* hydroxylated monoclinic ZrO2(-111), with 4.5 bridging OH per nm², surface Zr atom (bonded to 6 O, and to O and C of the adsorbate; 1.3 Å below the adsorbate-free surface's top heavy atom) beside intact adsorbed CO2, coverage 0.75 per nm²: HSE06 ΔSCF on r²SCAN+rVV10 geometries (remark: its lab check passed, but had no case like this; its calibration, in a metal, may not carry over; a bond of the surface opens; less sure for a transition metal in a compound) core-level Zr 3d5/2 binding energy (from the vacuum level of the adsorbate-free surface, calibrated to one measured line) 186.56 eV